First-principles data

r2SCAN, against HSE06's band edges predicts that a Na-on-Zn substitution in Be3ZnSe4 [P-43m] has a defect's acceptor level, above the valence-band top of 0.73 eV and a defect's deepest level, from the nearer band edge of 0.73 eV. a fit to the RPA's screening (on r2SCAN's bands) gives cadmium fluorosulfate [P-3] an inverse range of the screening of 1.40 Å⁻¹. r2SCAN predicts that MoScB4 [Immm] has a formation energy of -0.7 eV/atom. r2SCAN gives the (211) face of Pt8Ti [I4/mmm] a surface energy of 2.1 J/m2. G0W0@r2SCAN (with r2SCAN's spin-orbit coupling added) gives ordered ZnTe0.2S0.8 [R3m] a theoretical least direct gap by G0W0 with spin-orbit coupling of 1.28 eV and a theoretical excess of the least direct gap over the band gap by G0W0 with spin-orbit coupling of 0.00 eV. r2SCAN predicts that Rh6CaSi3As [P-6m2] has a theoretical band gap of 0.0 eV. HSE06 predicts that Na2Zr4(NO4)(PO4)5 [C2] (no spin) has a theoretical band gap of 5.9 eV. r2SCAN gives the (11-21) face of AlNiZr [P-62m] an adsorption energy of H by r2SCAN of -1.151 eV, an adsorption energy of CO by r2SCAN of -2.18 eV and an adsorption energy of H less that of CO by r2SCAN of 1.03 eV. r2SCAN gives a neutral Zn vacancy in PtZnGa [P42/mmc] (Zn-rich) a formation energy of 1.5 eV. r2SCAN predicts that the (201) face of Ni6FeTi [P4/mmm] has an adsorption energy of whole CO2 in r2SCAN of -1.56 eV. r2SCAN gives Tm3NdS6 [P2_1/m] a density of 6.12 g/cm³ and an energy above competing phases of -9 meV/atom. r2SCAN predicts that PbBa2O3 [P-1] has a bulk modulus of 34 GPa. G0W0 with the Bethe-Salpeter equation (from r2SCAN) gives Ce2Nd2O7 [Fd-3m] (remark: estimated for the indirect exciton, with the direct one at 3.54 eV; 4f levels left out) a theoretical optical gap by G0W0 and the Bethe-Salpeter equation of 3.40 eV. r2SCAN gives the (201) face of PtV20Si4C7 [Cmm2] a surface energy of 2.6 J/m2. r2SCAN+rVV10 predicts that Hf6N [P-31m] has a volume of 19 Å³/atom. r2SCAN+rVV10 predicts that Y5PS4 [I4/m] has a shear modulus of 56 GPa and a Young's modulus of 141 GPa.